Calculated properties

Formula, Space group, Theory, Density ρ [g/cc], Energy relative to the most stable decomposition products [meV atom⁻¹]
Er2MgSe4, Fd-3m, r²SCAN+rVV10, 5.92, 4